First-principles data

formula	space group	case	functional	remark	result
Co3Ni2Si10	I4/mmm	-	r²SCAN+rVV10	-	electronic density of states near the Fermi level (within about 0.4 eV) 0.196 states/eV per atom
AgCu2Cl4	P-42m	-	HSE	doubtful: the run may have ended in a false, metastable or unconverged electronic or spin state	electronic density of states near the Fermi level (within about 0.4 eV) 0.233 states/eV per atom; spin polarization near EF -99.85 %; max. atomic spin moment ms 0.354 Bohr magnetons
Nb14WFe	P4/mmm	neutral point defect V_Nb (site 4 of 5), supercell size: 32 atoms	GGA-PBEsol	-	electronic density of states near the Fermi level (within about 0.4 eV) 1.095 states/eV per atom; spin polarization near EF -0.71 %; max. atomic spin moment ms 0.375 Bohr magnetons
TaPt9Cu2	P4/mmm	-	N12	-	electronic density of states near the Fermi level (within about 0.4 eV) 0.862 states/eV per atom
Ag8As	I4/mmm	point defect Zn_Ag (next to 11 Ag and 1 As), substituted fraction x = 1/24	GGA-PBEsol	-	electronic density of states near the Fermi level (within about 0.4 eV) 0.304 states/eV per atom
Ba6IrO2	C2/m	point defect Sr_Ba (next to 3 O), substituted fraction x = 1/18	MGGAC	-	electronic density of states near the Fermi level (within about 0.4 eV) 0.664 states/eV per atom
Ni4AuAgIn6	P2/m	neutral Ag-on-Ni antisite (site 3 of 4), 36-atom cell	GGA-PBEsol	-	electronic density of states near the Fermi level (within about 0.4 eV) 0.439 states/eV per atom
Ta2NbSb	P4_2/mmc	neutral point defect Nb_Ta, supercell size: 32 atoms	r²SCAN	-	electronic density of states near the Fermi level (within about 0.4 eV) 0.531 states/eV per atom
Ti5Se4	I4/m	point defect Bi_Ti (7-fold site), Bi doping level: 6.67%	HISS	-	electronic density of states near the Fermi level (within about 0.4 eV) 0.383 states/eV per atom
Ti9MnGe7	P-31m	far pair	HSEsol	-	electronic density of states near the Fermi level (within about 0.4 eV) 0.443 states/eV per atom; spin polarization near EF -4.55 %; total spin moment per cell 5.43 Bohr magnetons; max. atomic spin moment ms 3.838 Bohr magnetons
Cs2ZnF5	P4/mmm	neutral point defect V_Cs, supercell size: 32 atoms	r²SCAN+SOC	doubtful: the average over energy may be far from the value at the Fermi level itself, and can even change the other way	electronic density of states near the Fermi level (within about 0.4 eV) 0.575 states/eV per atom
Sr2Pt4Ga3As	C222	neutral point defect V_Ga (4-fold site), supercell size: 30 atoms	r²SCAN	-	electronic density of states near the Fermi level (within about 0.4 eV) 0.365 states/eV per atom